Computed values

A suspended (001)-oriented film, 1.07 nm in thickness, of TiAl3 (#139) (D022 structure, 5 atomic layers, both faces Al-terminated, 300 K, current along [110]) was studied in PBEsol on rescaled r2SCAN geometries (remark: not checked against measurements), where its ballistic conductance per width G/W at -0.2 eV relative to the Fermi level equals 5.35 G₀/nm, its ballistic conductance per width G/W at -0.1 eV relative to the Fermi level equals 5.52 G₀/nm, its ballistic conductance per width G/W at +0.1 eV relative to the Fermi level equals 5.09 G₀/nm and its ballistic conductance per width G/W at +0.2 eV relative to the Fermi level equals 5.01 G₀/nm.